Simulation summary

We ran DFT (r2SCAN) on boron trapped by the nitrogen vacancy in WN [Pm-3m] (B next to 6 W) and found that its partial charge on boron from Bader analysis is -1.05 e and its Bader atomic volume of boron is 8.4 Å^3.
We ran harmonic transition-state theory on r2SCAN+rVV10//rev-vdW-DF2 on the reaction Ni(tmeda)(CH3)Cl* + H* → Ni(tmeda)Cl* + CH4* on Al-terminated NiAl(100) (tmeda: tetramethylethylenediamine) (remark: the same calculation in rev-vdW-DF2 missed its lab check on barriers) and found that its log10 of the site-normalized backward rate constant in s⁻¹ at unit coverages, 300 °C is -4.7.
We ran RPBE on r2SCAN+rVV10 geometries on a shorted capacitor of polar (Pca21) Hf0.5Zr0.5O2 (001) on Ti-ended TiN(111) and under Al(111) (8 cation planes thick, ordered alloy, rock-salt TiN and fcc Al strained to fit the film, abrupt single-domain model, polarization counted from cubic fluorite, polarized away from the top interface) (remark: not checked against measurements; the top electrode is strained by up to 6.9%; an electrode reconstructed; the film became distorted at an interface) and found that its internal electric field along the film normal (positive along the polarization) is -4.9 MV/cm.
When an F atom (in F3Si; bonded to Si, and to Ta of the surface; one of 2 alike) of reacted SiF4 (split into F3Si (on Ta) and F (on Ta)) on bare Ta(110) (coverage 0.81 per nm²) is calculated with r2SCAN on r2SCAN+rVV10 geometries (remark: other products may be lower), the Bader effective charge of fluorine in the ground state is -0.87 e, the Bader atomic charge q(F) in the core-hole final state, hole charge counted is -0.12 e, the ΔN_Bader of the adsorbate (core-hole state minus ground state, overestimates charge transfer) is 0.55 and the spread of initial-state F 1s binding-energy shifts over like sites (maximum minus minimum) is 0.24 eV.